With r2SCAN+rVV10, we obtain for an O vacancy near the interface of amorphous HfO2 on monolayer WSe2 (4.2 Å into the amorphous HfO2 from interface 2, at a site bonded to 3 Hf) (remark: one site in one model; one charge is only metastable; a nearby site is lower; a lower state of another sort isn't counted; not converged with the cell's size; a lower structure may be missing; the same calculation in HSE06 missed its lab check) an ε(+2/0) − E_VBM (monolayer WSe2) of 1.45 eV.
With HISS, we obtain for a non-bridging O bonded to one Al near the a-Al2O3/1L WSe2 interface (1.2 Å into the amorphous Al2O3 from interface 2) (remark: one site in one model; one charge is only metastable; the defect moves or rebonds away from this site; the same calculation in HSE06 missed its lab check) an ε(0/-1) − E_VBM (monolayer WSe2) of -1.28 eV.